wurtzite-phase GaN in which phosphorus occupies 2.08% of the anion positions, Ga48PN47 cell at its equilibrium lattice parameters; r2SCAN+rVV10; effective coordination of Ga atoms: 4.0; d_mean(Ga), bond length: 1.950 angstrom; effective coordination of N atoms: 4.0; d_mean(N), bond length: 1.948 angstrom; effective coordination of P atoms: 4.0; d_mean(P), bond length: 2.203 angstrom
GaN (wurtzite), Ca content 16.7% and Zr content 16.7% of cation sites, (0001) film, -2% biaxial strain, one Ga32Ca8Zr8N48 SQS; r2SCAN+rVV10; effective coordination of Ga atoms: 3.9; d_mean(Ga), bond length: 1.950 angstrom; effective coordination of Ca atoms: 4.0; d_mean(Ca), bond length: 2.272 angstrom; effective coordination of Zr atoms: 3.9; d_mean(Zr), bond length: 2.059 angstrom